Compound & Case & Theory & Remark & ¹¹⁵In C_Q [MHz] & Asymmetry parameter η of the electric field gradient tensor \\
\hline
InGaZnO₄ in the amorphous state & In atom (with a share of the trapped electrons; neighbours O at 2.10, 2.18 and 2.29 Å; nearest metal Ga at 2.64 Å; 1.36 Å from the defect) at an O vacancy (charge 0; the missing O was bonded to 1 In, 1 Ga and 1 Zn; nearest metals In at 1.4 Å, Ga at 1.6 Å, Zn at 2.3 Å, Zn at 2.8 Å and Zn at 3.0 Å) & HSE06 on r²SCAN geometries & such values missed their lab check, which had only other elements; a learned potential made the glass & 336 & 0.83 \\